Calculated properties

A Si atom (in Cl3Si; bonded to 3 Cl, and to 2 O of the surface) of reacted SiCl4 (split into Cl3Si (on Hf and O) and Cl (with no bond to the surface)) on (-111)-oriented monoclinic HfO₂ with a hydroxylated surface holding 2.3 terminal OH, 2.3 bridged OH and 2.3 H₂O per square nanometre (adsorbed at a surface density of 0.76 × 10¹⁴ per cm²) was studied in r2SCAN+rVV10 (remark: other products may be lower), where its Si-Cl bond length (min) equals 2.12 Å, its maximum Si–Cl bond length equals 2.20 Å, its closest Si–O contact distance to the surface equals 1.63 Å, its distance from Si to the farthest surface O atom bonded to it equals 1.79 Å and its perpendicular height above the outermost heavy atom of the adsorbate-free substrate equals 0.2 Å.